We ran r2SCAN+rVV10 on a shorted capacitor of tetragonal (P4mm) BaTiO3 (001) between Cr(001) electrodes (16 cation planes thick, ending in TiO2 below and BaO above, bcc Cr strained to fit the film, abrupt single-domain model, polarized away from the top interface, at the interface that the polarization points away from) (remark: not checked against measurements) and found that its areal density of contacts between oxygen in the film and chromium in the electrode is 6.4 per nm², its shortest contact distance between film O and electrode Cr atoms is 1.75 Å, its average O(film)–Cr(electrode) contact distance is 1.75 Å, its areal density of contacts between barium in the film and chromium in the electrode is 31.8 per nm², its shortest contact distance between film Ba and electrode Cr atoms is 2.76 Å and its average Ba(film)–Cr(electrode) contact distance is 3.49 Å.